DFT results

SnC3O8 (C2, monoclinic) was studied in SCAN, where its calculated minimum vertical band gap equals 3.547 eV. MoWSe2Te2 (P3m1, trigonal) (+1.5% equibiaxial strain in (0001)) was studied in HSE06, where its calculated bandgap equals 0.88 eV. CdTe (-1.2% equibiaxial strain in (001)) was studied in B3LYP, where its calculated bandgap equals 1.53 eV. In experiments on unstrained CdTe (F-43m), the band gap is 1.47 eV (direct). cubic TiEuO3 was studied in rSCAN (remark: doubtful), where its DOS near E_F (about ±0.2 eV) equals 0.657 states/eV per atom and its spin polarisation in the vicinity of the Fermi level equals 73.65 %. In7AlAs3Sb5 (P3m1) was studied in PET-OMat-S (machine-learned potential), where its isotropic shear modulus μ (Hill approximation) equals 19.71 GPa, its E_Hill equals 51.06 GPa, its single-crystal elastic constant C11 equals 68.19 GPa, its single-crystal elastic constant C12 equals 31.56 GPa, its single-crystal elastic constant C13 equals 22.53 GPa and its single-crystal elastic constant C33 equals 84.80 GPa. Within PBE+U, Ni3CoBi4O12 (P-1, triclinic) is found to have a net spin moment of 0.05 μ_B/atom. Within HSE03, Al2Ga5SbAs6 (R3m, rhombohedral) is found to have a calculated bandgap of 0.43 eV. Pb2CdMgO4 (Pm, monoclinic) (under +3.6% shear between [001] and [010]) was studied in mBJ, where its effective mass of electrons equals 0.65 m0. orthorhombic ZnSiN2 (+0.5% equibiaxial strain in (001)) was studied in PBEsol, where its effective mass of electrons equals 0.33 m0. ordered GaAs0.8Sb0.2 (Cm, monoclinic) (under uniaxial strain of +1.5% in the [010] direction) was studied in PW91, where its calculated minimum vertical band gap equals 0.159 eV. Within PBEsol, NbZrPbSnO6 (Imm2, orthorhombic) is found to have a V/N of 13.9 A^3/atom. Within PW91, ordered In0.5Al0.5N (P-4m2, tetragonal) is found to have a calculated bandgap of 1.17 eV. In the lab, In0.5Al0.5N (alloy, wurtzite, P63mc) shows an optical gap of 2.56 eV (film, sputtered on sapphire, degenerate n-type 10^20-10^21 cm-3, Burstein-Moss shifted). NbVO4 (P21, monoclinic) was studied in SevenNet-0 (machine-learned potential), where its V/N equals 11.7 A^3/atom. A sheet of H4MgCdO4 (+4% biaxial strain in its plane) was studied in PBEsol, where its conduction band minimum below the vacuum level equals 1.75 eV. Within PBEsol, MnCdPI (Cm, monoclinic) (-1% equibiaxial strain in (001)) is found to have a maximum site-projected spin moment of 3.184 Bohr magnetons, an E(ε) − E(0) of 0.751 meV per atom and an average of the two in-plane principal stresses (tension taken as positive) of -0.518 GPa. WMoS4 (Cm) (-2.4% biaxial strain in the (100) plane) was studied in PBE+D3(BJ), where its directionally averaged hole effective mass (harmonic mean) equals 0.799 m0, its E(ε) − E(0) equals 19.48 meV per atom and its average of the two in-plane principal stresses (tension taken as positive) equals -7.635 GPa. Within LDA, an ultrathin sheet of ReMoSe4 (+1% in-plane biaxial strain) is found to have an avg. NN distance r_NN of 2.486 Å, a z_max − z_min of the atomic positions of 3.534 Å, a shortest bond length from Se to its first coordination sphere of 2.466 Å and a distance from selenium to the furthest atom in its first coordination sphere of 2.564 Å. Within PBEsol, Al4Ni2NbTa (Cm, monoclinic) (+2.25% (001) biaxial strain, out-of-plane dimension fixed) is found to have an avg. NN distance r_NN of 2.665 Å, a shortest bond length from Ni to its first coordination sphere of 2.628 Å and a distance from nickel to the furthest atom in its first coordination sphere of 2.952 Å. Within LDA, InSc4Y2N7 (Cm, monoclinic) (under uniaxial strain of -2.25% in the [100] direction) is found to have an a-axis lattice constant of 13.82 Å, a b of 3.261 Å, a unit cell dimension c of 7.942 Å, a volumetric mass density of 5.700 g/cm³, an avg. NN distance r_NN of 2.207 Å and a shortest bond length from Sc to its first coordination sphere of 2.157 Å. Within PBE+D3(BJ), Ga3InSe3S (P3m1, trigonal) (+1.6% equibiaxial strain in (0001)) is found to have an a-axis lattice constant of 3.846 Å, a unit cell dimension c of 15.71 Å, a volumetric mass density of 4.894 g/cm³, an avg. NN distance r_NN of 2.503 Å, a shortest bond length from Se to its first coordination sphere of 2.494 Å and a distance from selenium to the furthest atom in its first coordination sphere of 2.620 Å. Within PET-OMat-S (machine-learned potential), InSb (-1% equibiaxial strain in (111)) is found to have a lowest ω_opt(Γ) (< 0 if imaginary) of 163.5 cm-1. Within HSE06+D3(BJ), Si3P4 (P63/m, hexagonal) (4 GPa) is found to have a calculated minimum vertical band gap of 0.587 eV. ReVS4 (P-3m1, trigonal) (+1% equibiaxial strain in (0001)) was studied in PBE+D3(BJ), where its V/N equals 16.6 A^3/atom. A sheet of TaSnTe4 was studied in RPBE+SOC (remark: doubtful), where its DOS near E_F (about ±0.2 eV) equals 0.286 states/eV per atom.